Calculated properties

At the RPBE level, the (10-10) EuZn5 surface (P6/mmm) (remark: relaxed again to a volume 11% larger than its try's) shows a RPBE-calculated nitrogen adsorption energy ΔE_N* of -0.20 eV.
At the RPBE level, the (10-10) HfMn3 surface (P3m1) (remark: relaxed again to a volume 10% smaller than its try's) shows a RPBE-calculated nitrogen adsorption energy ΔE_N* of -1.99 eV.
At the RPBE level, the (112) Ba2In7Ge surface (P-4m2) shows a RPBE-calculated nitrogen adsorption energy ΔE_N* of 0.35 eV.
At the RPBE level, the (11-20) SrGaAs surface (P3m1) shows a RPBE-calculated nitrogen adsorption energy ΔE_N* of 0.98 eV.
According to RPBE, the (001) surface of Hf4TaN4 (I4/m) has a RPBE-calculated nitrogen adsorption energy ΔE_N* of -2.74 eV.
At the RPBE level, the (001) Sr3Zn surface (P4/mmm) shows a RPBE-calculated nitrogen adsorption energy ΔE_N* of -0.58 eV.
At the RPBE level, o-Ni4B3 shows a RPBE-calculated nitrogen adsorption energy ΔE_N* of -0.92 eV.
According to RPBE, the (001) La2CoSb4 surface (P-4m2) has a RPBE-calculated nitrogen adsorption energy ΔE_N* of -0.05 eV.
According to RPBE, the (11-21) surface of HfSn2 (P6222) has a RPBE-calculated nitrogen adsorption energy ΔE_N* of -1.30 eV.
According to RPBE, the (102) CdIn2GeAs4 surface (I-4) has a RPBE-calculated nitrogen adsorption energy ΔE_N* of 1.81 eV.
At the RPBE level, the (100) Sr3GaO surface (Pm-3m) shows a RPBE-calculated nitrogen adsorption energy ΔE_N* of -0.77 eV.
According to RPBE, the (01-12) surface of TiVO3 (R-3) has a RPBE-calculated nitrogen adsorption energy ΔE_N* of 0.32 eV.
According to RPBE, the (001) surface of Co4InGe6 (I-42m) has a RPBE-calculated nitrogen adsorption energy ΔE_N* of 0.85 eV.
According to RPBE, the (0001) Li3Ca2 surface (R-3m) has a RPBE-calculated nitrogen adsorption energy ΔE_N* of -1.29 eV.
At the RPBE level, the (112) Ni4Be3Ge surface (P4/mmm) shows a RPBE-calculated nitrogen adsorption energy ΔE_N* of -0.48 eV.
According to RPBE, the (0001) LaMgNi2Sn2 surface (P-3m1) has a RPBE-calculated nitrogen adsorption energy ΔE_N* of -1.35 eV.